Formula, Symmetry, Case, Method, Result
GeC, P42/mnm, on the lattice of SiC, DD-r2SCANH, theoretical band gap 3.21 eV
orthorhombic Ru₂Ge, Immm, -, DFT-HSE06, density of states within about 0.4 eV of the Fermi level 0.684 states/eV per atom; highest zone-centre vibration of the computed cell 267.0 cm⁻¹
RbZnLuBr6, P312, -, PET-OMAD-S (machine-learned potential), volume 34.4 Å³ per atom
orthorhombic NbTa₂W₃, Amm2, -, DFT-PBEsol, "density of states within about 0.2 eV of the Fermi level 0.682 states/eV per atom; shear modulus (Hill average) 83.73 GPa; Young's modulus (Hill average) 226.5 GPa; Drude plasma energy (mean over directions) 7.293 eV; resistivity times mean free path, ρλ (mean over directions) 7.210 10⁻¹⁶ Ω m²; Poisson's ratio (Hill average) 0.352"